r2SCAN+U run on MnTa₂O₆ in Pbcn finished: phonon free energy at 50 K = 68 meV/atom, phonon free energy at 100 K = 67 meV/atom, phonon free energy at 200 K = 58 meV/atom, phonon free energy at 298 K = 41 meV/atom, phonon free energy at 600 K = -45 meV/atom, phonon free energy at 1000 K = -214 meV/atom